{"compound": "Y6Bi3As2Te", "space_group": "C2/m, #12", "method": "r2SCAN+rVV10", "orbital-resolved DOS at EF for Y 4d (eV⁻¹ per Y atom)": 0.32, "orbital-resolved DOS at EF for Bi 6s (eV⁻¹ per Bi atom)": 0.001, "orbital-resolved DOS at EF for Bi 6p (eV⁻¹ per Bi atom)": 0.075, "orbital-resolved DOS at EF for As 4s (eV⁻¹ per As atom)": 0.002, "orbital-resolved DOS at EF for As 4p (eV⁻¹ per As atom)": 0.044, "orbital-resolved DOS at EF for Te 5s (eV⁻¹ per Te atom)": 0.002}
{"compound": "YPtB4", "space_group": "I4/mmm", "method": "DFT-r2SCAN", "orbital-resolved DOS at EF for Y 4d (eV⁻¹ per Y atom)": 0.35, "orbital-resolved DOS at EF for Pt 5d (eV⁻¹ per Pt atom)": 0.23, "orbital-resolved DOS at EF for B 2p (eV⁻¹ per B atom)": 0.098}